Simulation summary

Within r2SCAN, interstitial B at the Σ9 (221)[1-10] symmetric tilt grain boundary in CsCl-type NiAl (0 K tensile test normal to the grain boundary with no lateral cell relaxation, one B atom for every 0.25 nm² of boundary, 56-site bicrystal model measuring 4.0 Å in its narrowest direction with a boundary every 14 Å, original gauge length for strain taken as the clean bicrystal's length) (remark: a lower structure of the boundary may exist; a rearranged structure's, as it gave way in part first, so it may depend much on the loading steps) is found to have a distance between the Al-Ni neighbours that the load stretches most (at the highest stress) of 4.72 Å, a maximum cavity radius at peak stress, measured to the closest nucleus of 2.5 Å and a greatest lateral slip between neighboring atoms at the critical strain (peak stress) of 1.8 Å.